DFT-LDA gives Mg5Sb in No. 65 a density of states N(E) averaged over approximately EF ± 0.2 eV of 0.404 states/eV per atom.

r²SCAN+SOC predicts that the (100) surface of RbCuF3 in I4/mcm (5.9 Å film) has a density of states N(E) averaged over approximately EF ± 0.2 eV of 0.221 states/eV per atom.

DFT-LDA predicts that ZnPd5(10-10) in No. 189 (12.3 Å film) has a density of states N(E) averaged over approximately EF ± 0.2 eV of 1.627 states/eV per atom.

DFT-LDA gives CoFe6(11-20) in No. 148 (15.7 Å film) a density of states N(E) averaged over approximately EF ± 0.2 eV of 1.014 states/eV per atom, a spin polarization near EF of 2.98 % and a largest on-site spin moment of 2.808 Bohr magnetons.

r²SCAN predicts that Mn4Cr3(101) in No. 139 (8.2 Å film) has a density of states N(E) averaged over approximately EF ± 0.2 eV of 1.185 states/eV per atom.

r²SCAN+rVV10 predicts that AuNb4 in No. 12 has a density of states N(E) averaged over approximately EF ± 0.2 eV of 0.864 states/eV per atom.

HSE gives Bi2Ir(001) in No. 12 (5.8 Å film) (remark: doubtful: the cells may differ in a second way, such as a distortion that only some of them made, so their differences needn't come from the stated change) a density of states N(E) averaged over approximately EF ± 0.2 eV of 0.511 states/eV per atom.

DFT-LDA gives Ga3RuY3Ge2(10-10) in No. 189 (17.9 Å film) a density of states N(E) averaged over approximately EF ± 0.2 eV of 0.480 states/eV per atom.

GGA-PBEsol predicts that ZnNiIrBa(11-20) in No. 160 (8.5 Å film) has a density of states N(E) averaged over approximately EF ± 0.2 eV of 0.807 states/eV per atom.

GGA-PBEsol predicts that the (101) surface of HfVAu4 in P4/mmm (6.4 Å film) has a density of states N(E) averaged over approximately EF ± 0.2 eV of 0.665 states/eV per atom and a largest on-site spin moment of 0.000 Bohr magnetons.

sX-LDA gives a thin film exposing the (0001) face of Zn2Pt3 (about 11 Å thick ({111} on the underlying cubic axes), with Ir for the outermost Pt) a density of states N(E) averaged over approximately EF ± 0.2 eV of 0.389 states/eV per atom.

r²SCAN gives the (100) surface of Y5PtSe4 in I4/mmm (8.0 Å film) a density of states N(E) averaged over approximately EF ± 0.2 eV of 0.591 states/eV per atom.

HSE predicts that InAu2Mg4(10-11) in No. 166 (4.0 Å film) (remark: doubtful) has a density of states N(E) averaged over approximately EF ± 0.2 eV of 0.304 states/eV per atom.

GGA-PBEsol predicts that FeMnAs(10-10) in No. 189 (10.7 Å film) has a density of states N(E) averaged over approximately EF ± 0.2 eV of 0.532 states/eV per atom, a spin polarization near EF of -32.40 % and a largest on-site spin moment of 3.324 Bohr magnetons.

DFT-LDA gives ZnBa2(101) in No. 140 (8.2 Å film) a density of states N(E) averaged over approximately EF ± 0.2 eV of 1.216 states/eV per atom.

r²SCAN predicts that SnInCu(110) in No. 216 (17.8 Å film) (remark: doubtful) has a density of states N(E) averaged over approximately EF ± 0.2 eV of 0.300 states/eV per atom.

GGA-PBEsol predicts that the (10-10) surface of PdSn in P63/mmc (7.1 Å film) has a density of states N(E) averaged over approximately EF ± 0.2 eV of 0.463 states/eV per atom.

GGA-PBEsol gives Ru4VSc3(110) in No. 123 (4.4 Å film) a density of states N(E) averaged over approximately EF ± 0.2 eV of 0.883 states/eV per atom.

GGA-PBEsol predicts that Ti3AuAl2 in Cmmm has a density of states N(E) averaged over approximately EF ± 0.2 eV of 1.010 states/eV per atom, an isotropic shear modulus μ (Hill approximation) of 59.34 GPa, a Young's modulus (Voigt–Reuss–Hill average) of 155.4 GPa, a Voigt-Reuss-Hill Poisson ratio ν_VRH of 0.309, a vL (polycrystal) of 5.577 km/s and a S-wave velocity of the polycrystalline material of 2.929 km/s.

GGA-PBEsol gives ordered Hf1.5Zr0.5BiP(11-20) in No. 156 (5.7 Å film) a density of states N(E) averaged over approximately EF ± 0.2 eV of 0.325 states/eV per atom.

HSE12+SOC gives the (110) surface of IrRhGe4 in I41/amd (6.2 Å film) a density of states N(E) averaged over approximately EF ± 0.2 eV of 0.362 states/eV per atom.

r²SCAN+D3(BJ)-ATM predicts that RhIrTi2(001) in No. 63 (8.5 Å film) has a density of states N(E) averaged over approximately EF ± 0.2 eV of 0.799 states/eV per atom.

HISS gives Zn2Ti3N(001) in No. 213 (6.8 Å film) a density of states N(E) averaged over approximately EF ± 0.2 eV of 0.514 states/eV per atom.

BEEF-vdW gives ZnCuIr2 in No. 99 a density of states N(E) averaged over approximately EF ± 0.2 eV of 0.765 states/eV per atom and a mean carrier speed at the Fermi energy of 3.534 10⁵ m/s.